Calculated properties

Task: estimate the r2SCAN result for tetragonal NiPt₂Fe [P4/mmm, tetragonal] (+1.5% biaxial strain in the (001) plane, other dimensions held).
Answer: average DOS within approximately ±0.2 eV of the Fermi level 0.588 states/eV per atom, mean Fermi speed 4.243 10⁵ m/s, spin polarization near the Fermi level -54.00 %, maximum site-projected spin moment 3.527 μB, ΔE vs. the undeformed cell 9.380 meV per atom and average in-plane stress (tensile positive) 7.146 GPa

Task: estimate the r2SCAN result for orthorhombic NiRu₅Nb₂ [Pmmm, orthorhombic].
Answer: average DOS within approximately ±0.2 eV of the Fermi level 0.887 states/eV per atom